Crystal	Space group	Method	Result
potassium vanadium oxide KV3O7	C2/m, monoclinic	r2SCAN	lowest optical vibration 86 cm⁻¹
magnesium vanadium oxide Mg4VO5	I4/m, tetragonal	r2SCAN+U	lowest optical vibration 272 cm⁻¹
lead tin telluride Pb3SnTe4	P4/mmm, tetragonal	r2SCAN+rVV10	lowest optical vibration -40 cm⁻¹; highest vibration at Γ, with the longitudinal shift 122 cm⁻¹
Sr2Mg2Cd15 intermetallic	R-3m, rhombohedral	r2SCAN	lowest optical vibration 31 cm⁻¹; highest vibration at Γ, without the longitudinal shift 226 cm⁻¹; frequency of Sr in step with its own copies 94.2 cm⁻¹